α-cristobalite SiO2(101) surface with 4.9 single silanol groups per nm², band of the Si-O stretch of OH bonded to Si (mixed with the bend of OH bonded to Si; motion of the slab's own bonds; the 3rd highest in wavenumber of 3 such; one mode per cell) at the reacting site after the step O-HfBr3* + H → O-HfBr2* + HBr (earlier: HfBr4 binds at O-H and loses Br as HBr), 1.6 nm² cell by rev-vdW-DF2 (remark: the product may have lower forms) → average interatomic distance in the bonds that stretch 1.653 Å
amorphous InGaZnO4 with 6.9 OH/nm², band of the Al-O stretch of O bonded to Al, Ga and Zn (mixed with the skeletal bend at Ga bonded to five O; one mode per cell) at the reacting site before the step O-AlMe(OiPr)* + H2O → O-Al(OH)(OiPr)* + CH4 (earlier: AlMe2(OiPr) monomer binds at O-H and loses Me as CH4), 1.2 nm² cell by r2SCAN+rVV10 (remark: one small patch, and a learned potential made the glass) → average interatomic distance in the bonds that stretch 1.761 Å, Cartesian IFC between the bonded atoms in the bond direction 15.4 eV/Å², share of the assigned vibration in the band 38 %
bare monoclinic HfO2(-111), band of the Hf-O stretch of O bonded to Hf and Mo (mixed with the Mo-Cl stretch of Cl bonded to Mo; one mode per cell) at the reacting site after the step MoCl5 → MoCl4* + Cl*, 1.3 nm² cell by PBEsol (remark: the product may have lower forms) → average interatomic distance in the bonds that stretch 2.204 Å
otherwise H-covered Si(110), band of the Ge-H stretch of GeH bonded to three Si (one mode per cell) at the reacting site before the step Cl* + H* → HCl(g) (at two top atoms that face each other across a trough (Ge-Cl and Ge-H)), 1.3 nm² cell by r2SCAN+rVV10 → average interatomic distance in the bonds that stretch 1.535 Å, Cartesian IFC between the bonded atoms in the bond direction 15.3 eV/Å²
bare Mo(110), band of the antisymmetric Ta-Cl stretch of Cl bonded to Mo and Ta (mixed with the symmetric Mo-Cl stretch of Cl bonded to three Mo; one mode per cell) at the reacting site after the step TaCl5 → TaCl4* + Cl*, 1.1 nm² cell by PBEsol (remark: the product may have lower forms) → average interatomic distance in the bonds that stretch 2.410 Å